Crystal & Space group & System & measured & Functional & Remark & Result \\
\hline
C2H4O2SSe & Pc & - & - & rVV10 & without LO-TO splitting & top optical phonon 3108 cm-1 \\
AuBr$_{3}$ClFe & No. 1 & - & - & N12 & - & calculated band gap 0.48 eV \\
HfSi5N8 & I-4 & +1% biaxial strain in the (001) plane & - & GGA-PBEsol & - & calculated smallest direct gap 3.306 eV \\
SbSeU & No. 129 & - & ordered moment 1.5 μB (ZrSiS type, for U) & HSE06 & - & density of states within about 0.2 eV of the Fermi level 0.156 states/eV per atom; spin polarisation near the Fermi level 67.84 %; largest spin moment on one atom 2.697 μB \\
Hf$_{3}$Sb$_{2}$Sc & No. 115 & - & - & GGA-PBEsol & - & volume 21.3 Å³/atom \\
CuSeTl & No. 194 & - & - & GGA-PBEsol & - & lowest optical phonon at the zone centre (negative if imaginary) 33.09 cm⁻¹; reflectance at 589 nm 46.83 %; refractive index at 589 nm 4.826; extinction coefficient at 589 nm 1.538; refractive index at 193 nm 1.285; extinction coefficient at 193 nm 1.971 \\
Mg$_{2}$N$_{3}$Ta & No. 15 & uniaxially strained by +0.75% along [010] & - & HSE06 & - & volume 12.2 Å³/atom \\
O$_{8}$PbRb$_{2}$Se$_{2}$ & No. 166 & - & - & r²SCAN & - & bulk modulus 43 GPa \\
Ca$_{2}$N$_{3}$PSnTi & No. 6 & +2.4% isotropic strain within the (001) plane & - & HSEsol & - & calculated band gap 0.92 eV \\
Ca$_{2}$CuGe$_{2}$ & No. 12 & uniaxial strain ∥ [100]: +1%, transverse dimensions constant & - & GGA-PBEsol & - & density of states within about 0.2 eV of the Fermi level 0.321 states/eV per atom; energy relative to the unstrained cell 0.555 meV/atom; uniaxial stress, positive in tension 1.074 GPa \\
C$_{5}$H$_{12}$N$_{2}$S & No. 14 & - & - & HSE06+D3(BJ) & without LO-TO splitting & top optical phonon 3420 cm-1 \\
Al$_{2}$As$_{5}$B$_{2}$In & No. 1 & P1 site ordering, fraction of unlike pairs = 50% & - & MS-PBEl & doubtful: it includes the strain energy of another functional's geometry & energy of formation -0.11 eV/atom \\